Computed values

| Formula | System | Method | Remark | Bond dissociation energy (BDE) at 0 K [eV] |
|---|---|---|---|---|
| unimolecular decomposition of HfCl4(C2H4)(g) to HfCl3(C2H4)(g) and Cl(g) | - | CCSD(T)//ωB97X-D3(BJ) | not checked against measurements | 4.21 |
| the gas-phase dissociation SnH3(hmds) → SnH3 + hmds | hmds: bis(trimethylsilyl)amido | r2SCAN-D4//ωB97X-D3(BJ) | not checked against measurements | 3.11 |